amorphous SiO2 with 4.1 OH/nm², tetrakis(dimethylamido)molybdenum adsorbed on a full inhibitor layer of (dimethylamino)trimethylsilane (bound by SiMe3(NMe2) + H* → SiC3H9* + C2H7N; 2.8 per nm²), less one molecule per cell,, A = 1.45 nm² per cell | HSE06-D3(BJ)//r2SCAN+rVV10 (remark: not checked against measurements; one patch of a glass that a learned potential made; the slab has a lower form) | molecular adsorption energy (negative if bound): -0.76 eV
amorphous Al2O3 with 7.2 OH/nm², CF3C2H4SH adsorbed, A = 1.11 nm² per cell | optB88-vdW//r2SCAN+rVV10 (remark: not checked against measurements; one patch of a glass that a learned potential made; the slab has a lower form) | molecular adsorption energy (negative if bound): -1.06 eV
pristine W(110), pentakis(dimethylamido)tantalum adsorbed on a full inhibitor layer of butanethiol (bound by BuSH → C4H9* + S* + ½ H2; 2.7 per nm²), less one molecule per cell,, A = 1.48 nm² per cell | r2SCAN+rVV10 (remark: not checked against measurements; the inhibitors move aside, over an unknown barrier) | molecular adsorption energy (negative if bound): -1.23 eV
amorphous Si3N4 surface with 4.3 NH2 nm⁻² and 4.3 NH nm⁻², MoCl5 adsorbed on a full inhibitor layer of dichlorodimethylsilane (bound by SiMe2Cl2 + H* → SiC2H6Cl* + HCl; 2.6 per nm²), A = 1.16 nm² per cell | optB88-vdW//r2SCAN+rVV10 (remark: not checked against measurements; its electronic state is in doubt; one patch of a glass that a learned potential made; the slab has a lower form) | molecular adsorption energy (negative if bound): -0.78 eV